Simulation summary

Crystal; Symmetry; System; Method; Result
S2Se2SiSn; -; atomically thin sheet, under an in-plane biaxial strain of +6%; MACE-MPA-0 (machine-learned potential); "E(ε) − E(0) 73.79 meV atom⁻¹; average in-plane stress (tensile positive) 4.381 N/m"
HgSe6Zn5; Pm; -; DFT-LDA; electron band mass 0.07 mₑ
Na3As-type Rb3Sb; -; uniaxially strained by -1.5% along [1-100]; DFT (PBEsol); "E(ε) − E(0) 0.549 meV atom⁻¹; longitudinal stress in uniaxial tension (+) or compression (−) -0.243 GPa"
FeIr2NiTi4; R-3m; -; DFT (PBEsol); magnetization M 0.03 μ_B/atom